According to WC, CdNbVO6 in Amm2 (remark: doubtful: it includes the strain energy of another functional's geometry) has an alloy formation enthalpy from the Amm2 parent compounds CdV2O6 and CdNb2O6 of -1.527 meV atom⁻¹.